Simulation summary

Compound  Space group  System  Theory  Remark  Smallest-magnitude principal value of the ¹⁴N hyperfine tensor [MHz]  Principal component of A(¹⁴N) with the second-largest magnitude [MHz]  Largest-magnitude principal value of the ¹⁴N hyperfine tensor [MHz]  Part of the ¹⁴N hyperfine constant a<sub>iso</sub> due to core-electron spin polarization [MHz]
β-silicon nitride  -  Ti<sub>Si</sub>–V<sub>N</sub>, charge -2, spin 1/2, on the N site with 3 Si at a mean 1.74 Å, about Cs symmetry, nucleus: N with 2 Si at 1.67 to 1.68 Å and 1 Ti at 2.00 Å, 2.0 Å from the atom with the most spin  HSE06  -  -4.30  -5.73  -6.81  0.39
sinoite (disilicon dinitride oxide)  -  V<sub>O</sub>–V<sub>Si</sub>, charge 0, spin 1, about C1 symmetry, nucleus: N with 2 Si at 1.65 to 1.66 Å, 3.04 Å from the atom with the most spin  HSE06  the ground state is unsure  22.4  22.5  36.9  -4.52
wurtzite aluminum nitride  P6<sub>3</sub>mc  O<sub>N</sub>–H<sub>i</sub>, charge +1, spin 1/2, about Cs symmetry, nucleus: N with 4 Al at 1.89 to 1.91 Å and 1 H at 2.08 Å, 2.08 Å from the atom with the most spin, mean of 2 alike  HSE06  this charge is never the stable one  10.8  10.9  24.7  -4.24